Computed values

bare amorphous Al2O3 surface, reaction Al* + WF6(g) → [1 W in Al's place, with 3 F adsorbed]* + AlF3(g) at a top Al atom (originally bonded to 3 O), 1.11 nm² cell by HSE06-D3(BJ)//r2SCAN+rVV10 (remark: not checked against measurements; one patch of a glass that a learned potential made) -> reaction energy of the conversion -3.26 eV
(110)-oriented rutile TiO2 with a bare surface, reaction Ti* + 2 Ga(CH3)3(g) → [2 Ga in Ti's place, with 2 CH3 adsorbed]* + Ti(CH3)4(g) at a top Ti atom (originally bonded to 5 O), 1.15 nm² cell by r2SCAN+rVV10 (remark: not checked against measurements; a state may be metastable; sensitive to the slab's thickness; the new atom lies far from the old one's site) -> reaction energy of the conversion 1.69 eV
bare (0001) surface of hexagonal La2O3, reaction La* + AlCl3(g) → [1 Al in La's place]* + LaCl3(g) at a top La atom (originally bonded to 6 O), 1.20 nm² cell by HSE06-D3(BJ)//r2SCAN+rVV10 (remark: not checked against measurements) -> reaction energy of the conversion 1.14 eV
bare bixbyite In2O3(111), reaction In* + TiCl4(g) → [1 Ti in In's place, with 1 Cl adsorbed]* + InCl3(g) at a top In atom (originally bonded to 5 O), 1.78 nm² cell by HSE06-D3(BJ)//r2SCAN+rVV10 (remark: not checked against measurements) -> reaction energy of the conversion -2.07 eV
bare (-111) surface of monoclinic ZrO2, reaction Zr* + NbF5(g) → [1 Nb in Zr's place, with 1 F adsorbed]* + ZrF4(g) at a top Zr atom (originally bonded to 6 O), 1.33 nm² cell by ωB97M-V//r2SCAN+rVV10 (remark: not checked against measurements) -> reaction energy of the conversion -0.77 eV
adsorbate-free CaO(100), reaction Ca* + SiCl4(g) → [1 Si in Ca's place, with 2 Cl adsorbed]* + CaCl2(g) at a top Ca atom (originally bonded to 5 O), 1.37 nm² cell by rev-vdW-DF2//r2SCAN+rVV10 (remark: not checked against measurements) -> reaction energy of the conversion -2.37 eV
bare amorphous HfO2 surface, reaction Hf* + 2 Al(CH3)3(g) → [2 Al in Hf's place, with 2 CH3 adsorbed]* + Hf(CH3)4(g) at a top Hf atom (originally bonded to 5 O), 1.19 nm² cell by RPBE//r2SCAN+rVV10 (remark: not checked against measurements; one patch of a glass that a learned potential made; the new atom lies far from the old one's site) -> reaction energy of the conversion -0.09 eV
bare β-Ga2O3(010), reaction Ga* + 2 Zn(CH3)2(g) → [2 Zn in Ga's place, with 1 CH3 adsorbed]* + Ga(CH3)3(g) at a top Ga atom (originally bonded to 3 O), 1.37 nm² cell by HSE06-D3(BJ)//r2SCAN+rVV10 (remark: not checked against measurements; the surface is metastable, as it has a lower form) -> reaction energy of the conversion -2.87 eV
bare (10-10) face of hexagonal wurtzite ZnO, reaction Zn* + TiF4(g) → [1 Ti in Zn's place, with 2 F adsorbed]* + ZnF2(g) at a top Zn atom (originally bonded to 3 O), 1.34 nm² cell by ωB97M-V//r2SCAN+rVV10 (remark: not checked against measurements) -> reaction energy of the conversion -0.13 eV
adsorbate-free MgO(100), reaction Mg* + SiCl4(g) → [1 Si in Mg's place, with 2 Cl adsorbed]* + MgCl2(g) at a top Mg atom (originally bonded to 5 O), 1.41 nm² cell by r2SCAN+rVV10 (remark: not checked against measurements) -> reaction energy of the conversion -0.30 eV
adsorbate-free Cu2O(111), reaction Cu* + TiF4(g) → [1 Ti in Cu's place, with 3 F adsorbed]* + CuF(g) at a top Cu atom (originally bonded to 1 O), 1.24 nm² cell by r2SCAN+rVV10 (remark: not checked against measurements; a state may be metastable; its electronic state is in doubt; the new atom lies far from the old one's site) -> reaction energy of the conversion 1.93 eV
(110)-oriented rutile SnO2 with a bare surface, reaction Sn* + ZrCl4(g) → [1 Zr in Sn's place]* + SnCl4(g) at a top Sn atom (originally bonded to 5 O), 1.29 nm² cell by ωB97M-V//r2SCAN+rVV10 (remark: not checked against measurements; sensitive to the slab's thickness) -> reaction energy of the conversion -1.17 eV
clean (111) surface of bixbyite Y2O3, reaction Y* + BF3(g) → [1 B in Y's place]* + YF3(g) at a top Y atom (originally bonded to 5 O), 1.94 nm² cell by RPBE//r2SCAN+rVV10 (remark: not checked against measurements) -> reaction energy of the conversion 1.76 eV
bare NiO(100), reaction Ni* + AlCl3(g) → [1 Al in Ni's place, with 1 Cl adsorbed]* + NiCl2(g) at a top Ni atom (originally bonded to 5 O), 1.38 nm² cell by RPBE//r2SCAN+rVV10 (remark: not checked against measurements) -> reaction energy of the conversion -1.12 eV